At the r2SCAN level, an In atom (bonded to 6 O; 2.73 Å from the defect) at interstitial H (charge +1; as a hydroxyl; nearest metals Ga at 2.4 Å, Ga at 2.7 Å, In at 2.7 Å, Zn at 2.8 Å and Ga at 2.9 Å) in amorphous In-Ga-Zn oxide (In:Ga:Zn = 2:3:1) (remark: such values missed their lab check, which had only other elements; a learned potential made the glass) shows a QCC C_Q for In-115 of 152 MHz and a quadrupolar asymmetry parameter η_Q of 0.13.
At the LAK on r2SCAN geometries level, a Zn atom (bonded to 4 O; 3.38 Å from the defect) at interstitial H (charge -1; as H on metal; nearest metals In at 1.9 Å, Zn at 2.1 Å, Ga at 2.1 Å, Zn at 2.3 Å and In at 3.1 Å) in a-InGaZnO₄ (remark: such values missed their lab check; a learned potential made the glass; usually not the lowest form at this charge) shows a nuclear quadrupole coupling constant C_Q of ⁶⁷Zn of 13.7 MHz.
According to r2SCAN+rVV10//rev-vdW-DF2, the splitting of surface-bound HCl into chlorine and hydrogen adatoms on the (110) face of molybdenum precovered with 5.3 carbon atoms per square nanometer (supercell area of 1.12 nm²) (remark: the same calculation in rev-vdW-DF2 missed its lab check on clean surfaces' barriers; the layer has a lower arrangement that the search missed; any barrier to entering the layer is left out; the saddle is mainly another motion than the bond's breaking) has an apparent activation barrier, referenced to the gas-phase reactant of -0.39 eV.
At the transition-state theory with Eckart tunneling on ωB97M-V//ωB97X-D3(BJ) level, NiCl₂ + HCOOH → Ni(HCOO)Cl + HCl (gas-phase protonolysis) (remark: this method missed its lab check on rates; overstated, as the saddle lies below the reactants) shows a log10 of the fraction of collisions leading to reaction at 100 °C (high-pressure limit) of -1.4, a log10 of the fraction of collisions leading to reaction at 200 °C (high-pressure limit) of -1.9, a log10 of the fraction of collisions leading to reaction at 300 °C (high-pressure limit) of -2.3 and a log10 of the fraction of collisions leading to reaction at 400 °C (high-pressure limit) of -2.5.
According to PBEsol, the ruthenium–vacancy pair moving on the cobalt sublattice in CaF2-type CoSi₂ (path: the lowest for long-range travel) (remark: not checked against measurements) has an activation barrier for hopping of 2.30 eV.
At the r2SCAN+rVV10 level, a top Hf atom (originally bonded to 6 F) carrying 2 Br (the surface has 2 F fewer) on a-HfF₄ (1.39 nm² supercell) (remark: one site of one small amorphous model) shows a Hf Bader charge of 2.64 e, a net Bader charge of all ligands of -1.09 e, an outward displacement of the Hf atom of 0.03 angstrom, a bond length from the Hf atom to its nearest bonded surface atom of 2.06 angstrom and a number of bonds anchoring the hafnium atom to the surface that remain of 4.
According to PBE0-D3(BJ)/SMD//B3LYP-D4, the aqueous cleavage of the Si-Si bond of Si(SiH3)(PH2)(OH)-SiH3 (a cluster model of silicon with phosphorus) by OH⁻ (3 extra explicit H2O, [etchant] = 1 M, associative pathway) (remark: this method missed its lab check) has a complexation free energy at 25 °C (reactant complex minus separated reactants) of -19.7 kJ mol⁻¹, a Gibbs energy of activation Δ‡G for TS1 measured from the isolated reactants (formation of the Si-O bond, 25 °C) of 45.8 kJ mol⁻¹, a ΔG(INT1, adduct) at 25 °C relative to separated reactants of 7.6 kJ mol⁻¹, a ΔG(separated reactants → TS2) for Si–Si bond cleavage at 25 °C of 27.9 kJ mol⁻¹, a ΔG(separated reactants → Int2) at 25 °C, with the bond cleaved and a new substituent on the central atom of 2.7 kJ mol⁻¹ and a TS3 free energy referenced to the free reactants (H transfer, 25 °C) of 4.5 kJ mol⁻¹.
According to r2SCAN+rVV10, one He atom on free-standing graphene with a divacancy (transition-state structure for through-plane transport) has a vertical distance from the central plane of the sheet of 0.00 angstrom, a distance to the defect center projected onto the sheet plane of 0.00 angstrom, an AIM atomic charge q(He) of -0.05 e, a minimum He(guest)–C(sheet) distance of 1.85 angstrom, a pore expansion (mean in-plane displacement of the nearest atoms away from the guest) of 0.03 angstrom and a maximum displacement magnitude u_max among sheet atoms of 0.09 angstrom.
According to ωB97M-V//ωB97X-D3(BJ), gaseous NiH2 (name: nickel dihydride) (remark: a ground state's spin is unsure) has a spin multiplicity of the lowest electronic state of 3.
According to B3LYP-D4/C-PCM, the aqueous cleavage of the B-O bond of [B(OH)F2-OSiH3]⁻ (a cluster model of borosilicate glass) by F⁻ (dissociative route in 1 M etchant with 3 extra explicit solvent waters) (remark: this method missed its lab check; continuum solvation is poor at so high a charge) has a Gibbs energy change at 25 °C on going from the structure at the foot of the ωB97M-V barrier to the one at its top of 123.6 kJ mol⁻¹.
At the r2SCAN+rVV10 + harmonic transition-state theory on rescaled r2SCAN geometries and vibrations level, O migration by the interstitial mechanism in HfN in Fm-3m (remark: not checked against measurements; most of the impurity would be trapped at vacancies, so a measured diffusivity would be lower) shows a log10 of the diffusion coefficient in m²/s at 100 °C of -39.1, a log10 of the diffusion coefficient in m²/s at 400 °C of -24.2, a log10 of the diffusion coefficient in m²/s at 800 °C of -17.3, a diffusion E_a (local Arrhenius slope, 400 °C) of 2.48 eV and a common logarithm of the diffusion frequency factor D₀ in m²/s at 400 °C of -5.7.
At the optB88-vdW//rev-vdW-DF2 level, CH₃C(CH)O(a) → CH₂C(CH)O(a) + H(a) on the Si-terminated (111) face of NiSi₂ (remark: the same calculation in rev-vdW-DF2 missed its lab check) shows an activation energy (E_a) relative to the adsorbed reactant state of 1.13 eV.